Ag<sub>4</sub>CuIn<sub>3</sub> [P3m1], +0.8% biaxial strain in the (11-20) plane
functional: PET-OMat-S (machine-learned potential)
strain energy per atom: 0.542 meV per atom
average in-plane stress (tensile positive): 0.532 GPa

Cs<sub>2</sub>RbAsF<sub>6</sub> [Fm-3m], +1.2% biaxial strain in the (110) plane
functional: DFT-r2SCAN
atomic volume: 21.2 Å3/atom

BaSrFe2O6 [P4/mmm], +4.5% shear strain between [001] and [100]
functional: DFT-r2SCAN
mean nearest-neighbour (NN) spacing: 2.081 Å
minimum distance from Ba to its nearest neighbors: 2.739 Å
d<sub>max</sub> from Ba to its first coordination shell: 2.853 Å

Tl2MnF4 [I4/mmm]
functional: DFT-PBEsol
formation energy from the elements: -1.89 eV atom⁻¹